First-principles data

formula  space group  case  theory  remark  highest optical phonon frequency at Γ [1/cm]
MgCdZn4S6  Pmm2  -  PET-OMat-S+D3(BJ) (machine-learned potential)  without LO-TO splitting  407
CSi7  Amm2  -  PET-OMat-S (machine-learned potential)  without LO-TO splitting  629
GeLaTa  P4/nmm  -  hybrid DFT (HSE06)  without LO-TO splitting  219
AgGa2Ge  P4/mmm  -  hybrid DFT (HSE06)  without LO-TO splitting  142
In2Pt3Sr  P6/mmm  -  HISS  without LO-TO splitting  216
Se4WZr  P2/m  cell parameters taken from ZrTiSe4  r²SCAN+rVV10  without LO-TO splitting  257
PbHg3S2Te2  R3m  -  DFT (LDA)  doubtful: differences from other cells or methods may come from unequal k-meshes, smearings or other settings; without LO-TO splitting  245
BNaO4V  I-4  -  HISS  without LO-TO splitting  1020
KLiO  I4/mmm  -  MACE-MPA-0 (machine-learned potential)  without LO-TO splitting  798
O9YZr4  P1  -  DFT (r2SCAN)  without LO-TO splitting  647
Ti2PdAg  P4/mmm  -  MACE-MPA-0 (machine-learned potential)  without LO-TO splitting  226
BiSTe  C2/m  uniaxial [010] strain of +2.4%  PET-OMAD-S (machine-learned potential)  without LO-TO splitting  208